We ran RPBE//rev-vdW-DF2 on the reaction TiCpCl3(g) + 7/4 Si2H6(g) → TiSi2(s) + CpH(g) + 3/2 SiCl2(g) + 19/4 H2(g) (remark: this method missed its lab check, putting depositions too far uphill) and found that its reaction energy (electronic) is 2.51 eV, its Gibbs free energy of reaction at 200 °C and 1 bar partial pressure of each gas is -0.21 eV, its Gibbs free energy of reaction at 300 °C and 1 bar partial pressure of each gas is -0.73 eV and its Gibbs free energy of reaction at 400 °C and 1 bar partial pressure of each gas is -1.25 eV.

We ran RPBE at r2SCAN's lattice on S on N's site next to a vacancy of N in wurtzite GaN (P63mc) (charge 0, Cs symmetry, local vibrational mode: the 3rd highest of 3, in a phonon gap) (remark: its lab check passed, but had no case like this; the structure may be metastable in r2SCAN) and found that its harmonic frequency ω is 354 cm⁻¹.

We ran rev-vdW-DF2 with HSE06 band edges on the point defect Arᵢ in 2H-molybdenum diselenide (with the pure elements as reservoirs) (remark: a lower state may be missing; not converged with the cell's size; not checked against measurements) and found that its defect formation energy with EF halfway between the VBM and CBM is 3.40 eV and its favored charge state for the Fermi level at the gap center is 0.00 e.

We ran r2SCAN meta-GGA on the (Ge_Al–Nᵢ) defect complex in wurtzite aluminum nitride (No. 186) (charge -2, Cs symmetry, local vibrational mode: the highest of 2, mostly of atoms other than the defect's N) and found that its squared amplitude of the normalized mass-weighted eigenvector on one N atom at a distance of 2.38 Å from the defect N is 0.72, its kinetic energy fraction of the mode localized on an Al atom near the defect is 0.11 and its KE(defect N)/KE(mode) is 0.09.

When the reaction Al-O + H2 → Al-H + H-O of one molecule with one Al-O bond in a-Al₂SiO₅ (at one 1.76 Å bond picked as typical, with the attacked Al bonded to 4 O, and the leaving O to 3 Al at angles of 114° and 128° to the bond) is calculated with r2SCAN+rVV10 (remark: a learned potential made the glass; the attacked bond doesn't fully break), the ZPE correction to the reaction energy (from the gas-phase molecule and pristine glass) is 0.25 eV.

We ran HSE06 on r2SCAN geometries on an H atom (of a hydroxyl; nearest O at 0.969 and 2.35 Å; its O has In at 2.19 Å (which has 5 O), In at 2.19 Å (6 O), In at 2.25 Å (5 O)) at interstitial H (charge +1; as a hydroxyl; nearest metals In at 2.5 Å, In at 2.6 Å, In at 2.7 Å, Ga at 2.7 Å and Zn at 3.0 Å) in amorphous In-Ga-Zn oxide (In:Ga:Zn = 5:1:6) (remark: such values missed their lab check, which had only other elements; a learned potential made the glass) and found that its ²H quadrupole coupling C_Q (eQV_zz/h) is 0.294 MHz and its electric-field-gradient (EFG) asymmetry η is 0.03.

When a C atom (in C2F3O2; bonded to 2 O and C) of reacted CF3COOH (split into C2F3O2 (on Cu) and H (on O)) on clean Cu₂O(111) surface (coverage 0.81 per nm²) is calculated with HSE06 ΔSCF on r2SCAN+rVV10 geometries (remark: its lab check passed, but had no case like this; another termination may be more stable; the surface is metastable, as it has a lower form; includes a rearrangement of the slab; other products may be lower; less sure, as electrons probably drifted into a level that the hole pulls down), the C 1s BE (vs. E_vac of the adsorbate-free surface, one-point calibration to experiment) is 293.61 eV.

When GaN:Mg,W (6.25 and 2.08 cat%, respectively), layered hexagonal structure with the layers fixed flat (stress-free, one quasi-random Ga44Mg3WN48 cell) is calculated with r2SCAN+rVV10 (remark: not checked against measurements), the unit-cell edge length a is 3.322 Å and the lattice constant c is 4.669 Å.

When gaseous Co(NO)(py) (name: nitrosyl(pyridine)cobalt) is calculated with ωB97M-V//ωB97X-D3(BJ) (remark: not checked against measurements; a ground state's spin is unsure; spin-contaminated), the adiabatic ionisation potential (AIP) for forming the rearranged cation is 5.69 eV.

We ran HISS on the (Al_Si–Cᵢ) defect complex in diamond cubic silicon (No. 227) (net spin 1 μB at charge 0 and 0 μB at charge -1, in a metastable form at charge 0) (remark: such barriers missed their lab check, and real ones can be far lower) and found that its height of the crossing point above the initial-state minimum in the configuration coordinate diagram, electron capture at q = 0 is 0.35 eV, its ΔEb for e⁻ capture (Marcus), initial charge state 0 is 0.33 eV and its hole capture barrier from Marcus theory (initial charge state -1) is 1.05 eV.

When HCOOH* → COOH* + H* on Ir(211) precovered with 9.1 CO/nm² (1.09 nm² cell) is calculated with harmonic transition-state theory on r2SCAN+rVV10//rev-vdW-DF2 (remark: the same calculation in rev-vdW-DF2 missed its lab check on clean surfaces' barriers; any barrier to entering the layer is left out), the log₁₀ of the reaction probability per gas-surface collision at 300 °C, without blocking by the layer is -3.2.

We ran HISS on the (P_Si–Oᵢ) defect complex in alpha-quartz silica (No. 154) (net spin 1 μB at charge 0 and 0 μB at charge -1, in a metastable form at charge 0) (remark: such values missed their lab check) and found that its E_rel (q = 0, from the q = -1 geometry) is 2.21 eV and its E_rel (q = -1, from the q = 0 geometry) is 2.33 eV.

We ran PBEsol on HSE06 geometries on the (Al_Hf–Ta_Hf) defect complex in monoclinic hafnium oxide (No. 14) (charge +1, spin 1/2, about C1 symmetry, nucleus: Ta with 7 O at 1.95 to 2.24 Å, part of the defect, 4.04 Å from the atom with the most spin) (remark: transition-metal guests' couplings missed their lab check; a lower, rearranged state exists; the isotropic part lacks core polarization) and found that its A_dip(¹⁸¹Ta) (A∥ = A_iso + 2A_dip) is 0.27 MHz.

When H₃O⁺-assisted hydrolysis of Ge(OGeH₃)₂(OH)–OGeH₃ (a cluster mimicking GeO₂) at the Ge–O bond in water (3 further explicit waters, etchant at 1 mol/L, an alternative to the lowest path found, associative path) is calculated with PBE0-D3(BJ)/SMD//B3LYP-D4 (remark: this method missed its lab check; probably too high, as the hydronium must stay beside the bond), the maximum Gibbs energy rise from the reactants or any minimum to a later transition state at 25 °C is 49.6 kJ mol⁻¹.

We ran LAK on r2SCAN geometries on a Ga atom (bonded to 4 O; 3.88 Å from the defect) at interstitial H (charge -1; as H on metal; nearest metals In at 1.7 Å, Ga at 2.5 Å, Ga at 3.1 Å, Ga at 3.1 Å and In at 3.2 Å) in amorphous InGaZnO_x (In/Ga/Zn molar ratio 1/2/1) (remark: such values missed their lab check; a learned potential made the glass; usually not the lowest form at this charge) and found that its NQCC C_Q for Ga-71 is 10.1 MHz.

We ran LAK on r2SCAN geometries on an O atom (bonded to 3 In and 1 Ga; 3.02 Å from the defect) at an O vacancy holding one H (charge -1; as H on metal; the missing O was bonded to 4 In; nearest metals In at 2.2 Å, In at 2.3 Å, In at 2.5 Å, In at 2.6 Å and Ga at 3.5 Å) in amorphous In-Ga-Zn oxide (In:Ga:Zn = 3:1:1) (remark: such values missed their lab check; a learned potential made the glass; it may ionize in a larger cell; metals trap two of the electrons, and in HSE06 such forms are almost never as stable as charge +1; the sign means little, as η is near 1) and found that its nuclear quadrupole coupling constant C_Q of ¹⁷O is 0.81 MHz.